DFT results

crystal	space group	case	theory	remark	result
diamond cubic Si	Fd-3m	S substitutional adjacent to a Ge substitutional ($\mathrm{S_{Si}}$–$\mathrm{Ge_{Si}}$), charge +1, spin 1/2, about C3v symmetry, nucleus: Si with 4 Si at 2.35 to 2.36 Å, 3.65 Å from the atom with the most spin, mean of 3 alike	r²SCAN on HSE06 geometries	-	Voronoi atomic spin population ρ 0.022 electrons
monoclinic HfO$_{2}$	-	substitutional Zr impurity at the Hf site adjacent to a substitutional Sc impurity at the Hf site ($\mathrm{Zr_{Hf}}$–$\mathrm{Sc_{Hf}}$), charge 0, spin 1/2, about C1 symmetry, nucleus: Hf with 7 O at 2.04 to 2.23 Å, 2.23 Å from the atom with the most spin	PBEsol on HSE06 geometries	-	Voronoi atomic spin population ρ -0.009 electrons
4H-SiC	P63mc	Cl on C's site next to Sc on Si's site, 4H polytype, charge +1, spin 1/2, on the quasi-cubic site of C and the quasi-cubic site of Si, about Cs symmetry, nucleus: Cl with 3 Si at 2.24 to 2.53 Å and 1 Sc at 2.49 Å, part of the defect, 2.53 Å from the atom with the most spin	HSE06	-	Voronoi atomic spin population ρ 0.024 electrons; s contribution to the site's PAW-sphere spin magnetisation 0.008 electrons; p-orbital spin population in the atom's PAW sphere 0.004 electrons; N$_{d}$↑ − N$_{d}$↓ in the atom's PAW sphere 0.003 electrons
hafnium zirconium oxide HfZrO$_{4}$	Pc	H interstitial adjacent to a substitutional Sc impurity at the Hf site ($\mathrm{H_{i}}$–$\mathrm{Sc_{Hf}}$), polar orthorhombic phase, Hf and Zr in alternate (001) planes, charge -1, spin 1/2, about C1 symmetry, nucleus: Zr with 7 O at 2.05 to 2.25 Å, 3.54 Å from the atom with the most spin	HSE06	this charge is never the stable one	Voronoi atomic spin population ρ 0.017 electrons; s contribution to the site's PAW-sphere spin magnetisation 0.004 electrons; N$_{d}$↑ − N$_{d}$↓ in the atom's PAW sphere 0.013 electrons
m-ZrO$_{2}$	-	substitutional Ti impurity at the Zr site adjacent to a substitutional La impurity at the Zr site ($\mathrm{Ti_{Zr}}$–$\mathrm{La_{Zr}}$), charge -2, spin 1/2, about C1 symmetry, nucleus: Ti with 7 O at 1.92 to 2.66 Å, part of the defect and with the most spin	HSE06	-	Voronoi atomic spin population ρ 0.896 electrons; s contribution to the site's PAW-sphere spin magnetisation 0.005 electrons; p-orbital spin population in the atom's PAW sphere 0.007 electrons; N$_{d}$↑ − N$_{d}$↓ in the atom's PAW sphere 0.864 electrons